## C15H10O2 (P-1)
r2SCAN-L results
remark: doubtful
electron effective mass: 3.65 m0

## SrB$_{2}$PtO$_{6}$ (#148)
DFT-HSE06 results
electron effective mass: 1.88 m0

## Mg2Hg2S3Se (R3m)
mBJ results
electron effective mass: 0.22 m0

## cubic SrSnO$_{3}$, +3% biaxial strain in (111), no Poisson relaxation
DFT-r2SCAN results
electron effective mass: 0.19 m0